DFT results

At the MACE-MPA-0 (machine-learned potential) level, BaSrTi2O6 (barium strontium titanium oxide) [Pm] (+2.4% (100) biaxial strain) shows a volume of 13 Å3/atom.